DFT results

Q: What does DFT-r2SCAN give for the F_N–As_N pair in alpha-GaN (charge 0, atom: Ga with 2 N at 1.98 to 1.99 Å, 1 As at 2.33 Å, 1 Ga at 2.48 Å and 1 F at 2.57 Å, 2.3 Å from the defect)?
A: The QTAIM atomic charge of Ga in the ground state is 0.87 e and the Δq_Bader(Ga) relative to the pristine bulk is -0.74 e.

Q: What does DFT-r2SCAN give for N on O's site next to N on O's site in beta-Ga2O3 (C2/m) (charge 0, on the O site with 3 Ga at 1.84 to 1.94 Å, atom: Ga with 3 O at 1.84 to 1.87 Å and 1 N at 1.94 Å, 1.9 Å from the defect)?
A: The QTAIM atomic charge of Ga in the ground state is 1.83 e and the Δq_Bader(Ga) relative to the pristine bulk is -0.08 e.